DFT results

DFT-PBEsol run on AlFe₃Mg₂ [R-3m] finished: bulk modulus B_0 = 103 GPa
DFT-HSE06 run on BiAuAs [P2₁3] finished: N(E) within ~0.4 eV of E_F = 0.374 states/eV per atom, Hill-averaged shear modulus G_H = 24.92 GPa, VRH Young's modulus = 68.08 GPa, elastic tensor component C11 = 130.4 GPa, elastic tensor component C12 = 62.01 GPa, elastic tensor component C44 = 20.11 GPa
DFT-r2SCAN run on H₄NiNBr₃ [P6₃] finished: average volume per atom = 16.3 Å3/atom
optB86b-vdW run on PtPd₄RuSi₃ [Amm2] (remark: doubtful: it includes the strain energy of another functional's geometry) finished: heat of formation = -0.57 eV per atom
DFT-r2SCAN run on Cu₄RuNb [F-43m] finished: N(E) within ~0.2 eV of E_F = 0.564 states/eV per atom, Hill-averaged shear modulus G_H = 80.92 GPa, VRH Young's modulus = 215.4 GPa, elastic tensor component C11 = 352.1 GPa, elastic tensor component C12 = 142.5 GPa, elastic tensor component C44 = 68.00 GPa
DFT-r2SCAN run on V2MoSn [Ama2] finished: reflectance R at λ = 589 nm = 61.80 %, index of refraction n for 589 nm light = 3.941, extinction coefficient k at 589 nm = 4.105, index of refraction n for 193 nm light = 1.579, extinction coefficient k at 193 nm = 1.986
DFT (LDA) run on ilmenite-type zinc metastannate, under uniaxial strain of -0.5% in the [0001] direction finished: electron effective mass m* = 0.18 m_e
DFT (LDA) run on Zr₄AsSe₅ [C2/m] finished: N(E) within ~0.2 eV of E_F = 0.420 states/eV per atom
vdW-DF3-opt2 run on Xe [Fmmm] finished: energy relative to bcc = 19.13 meV atom⁻¹
DD-r2SCANH run on Pb₃MgSe₄ [P-43m] finished: calculated minimum direct band gap = 1.767 eV
SevenNet-0 (machine-learned potential) run on PdIr₃La₂Si₄ [P-4m2] (remark: without LO-TO splitting) finished: highest-frequency Γ mode without LO–TO splitting = 332 cm⁻¹
DFT-r2SCAN run on CaHOBr [P6₃mc] finished: elastic tensor component C13 = 25.74 GPa, elastic tensor component C33 = 62.62 GPa, elastic tensor component C44 = 18.03 GPa, VRH Poisson's ratio = 0.292, v_L (polycrystal) = 4.683 km/s, polycrystalline shear wave velocity = 2.537 km/s
DFT-r2SCAN run on NbNi2 [I4/mmm] finished: N(E) within ~0.2 eV of E_F = 0.485 states/eV per atom, mean carrier speed at the Fermi energy = 3.936 10⁵ m/s, Hill-averaged shear modulus G_H = 71.88 GPa, VRH Young's modulus = 194.2 GPa, elastic tensor component C11 = 270.0 GPa, elastic tensor component C12 = 220.4 GPa
HSE06@PBE run on Ta2O5 [Pbam], +2% uniaxial strain along [100] finished: calculated band gap E_g = 4.84 eV [measured: Ta2O5 (phase not stated): band gap 4.0 eV (n-type)]
SevenNet-0 (machine-learned potential) run on Li3BiO4 [I-43m] finished: v_L (polycrystal) = 4.698 km/s, polycrystalline shear wave velocity = 2.513 km/s, θ_D from the mean sound velocity = 378.6 K
DFT-r2SCAN run on YP₅ (yttrium pentaphosphide) [P2₁/m] finished: average volume per atom = 20.4 Å3/atom